First-principles data

gaseous SiH2(OMe) (name: dihydrido(methoxo)silicon) was studied in ωB97X-D3(BJ), where its ZPE equals 1.577 eV, its lowest harmonic frequency equals 92 cm-1 and its max. harmonic vib. freq. equals 3140 cm-1.

gaseous GaH(OtBu)⁺ (singlet, cation of: (tert-butoxo)hydridogallium) was studied in ωB97X-D3(BJ), where its ZPE equals 3.612 eV.

Within ωB97X-D3(BJ), gaseous TaO2I (name: iododioxotantalum) is found to have a ZPE of 0.176 eV.

gaseous ZnBr2⁻ (doublet, anion of: zinc dibromide) was studied in ωB97X-D3(BJ), where its ZPE equals 0.031 eV.

gaseous AuBr3 (name: gold tribromide) was studied in ωB97X-D3(BJ), where its ZPE equals 0.063 eV.

gaseous TaMe5⁻ (doublet, anion of: pentamethyltantalum) was studied in ωB97X-D3(BJ), where its ZPE equals 4.667 eV.

gaseous Zr(MeCp)⁺ (triplet, cation of: (methylcyclopentadienyl)zirconium) was studied in ωB97X-D3(BJ), where its ZPE equals 3.057 eV.

Within ωB97X-D3(BJ), gaseous Mg(SH)2⁻ (doublet, anion of: bis(sulfanyl)magnesium) is found to have a ZPE of 0.472 eV, a lowest harmonic frequency of 94 cm-1 and a max. harmonic vib. freq. of 2747 cm-1.

gaseous AlMe3(thf)⁺ (doublet, cation of: trimethyl(tetrahydrofuran)aluminium) was studied in ωB97X-D3(BJ), where its ZPE equals 6.148 eV.

Within ωB97X-D3(BJ), gaseous CrO2I2⁻ (doublet, anion of: diiododioxochromium) is found to have a ZPE of 0.224 eV, a lowest harmonic frequency of 62 cm-1 and a max. harmonic vib. freq. of 1078 cm-1.

Within ωB97X-D3(BJ), gaseous Fe(acac) (name: (acetylacetonato)iron) (remark: a ground state's spin is unsure) is found to have a ZPE of 3.076 eV.

gaseous InMe2(SH)⁻ (doublet, anion of: dimethyl(sulfanyl)indium) was studied in ωB97X-D3(BJ), where its ZPE equals 2.122 eV.